With r²SCAN+rVV10, we obtain for monoclinic C12H22N2O3S (Pc, #7) a mean Bader charge (C) of 0.06 e, a mean Bader charge (H) of 0.12 e, a mean Bader charge (O) of -1.42 e, a mean Bader charge (N) of -1.21 e and a mean Bader charge (S) of 3.37 e. With DFT (r2SCAN), we obtain for orthorhombic La6AgSi2 (Immm, #71) a mean Bader charge (La) of 0.85 e, a mean Bader charge (Ag) of -1.79 e and a mean Bader charge (Si) of -1.65 e.